Calculated properties

| formula | symmetry | case | theory | result |
|---|---|---|---|---|
| N1 Te2 Ti1 Zr1 | - | 2D slab, in-plane strain: -0.75%, biaxial | DFT (PBE) | near-Fermi-level density of states (DOS, window half-width ≈ 0.2 eV) 0.381 states/eV per atom; ΔE vs. the undeformed cell 1.501 meV per atom; mean normal membrane stress (tension positive) -1.663 N/m |
| As2 La1 Rh2 | P4/nmm | - | vdW-DF | near-Fermi-level density of states (DOS, window half-width ≈ 0.2 eV) 0.811 states/eV per atom |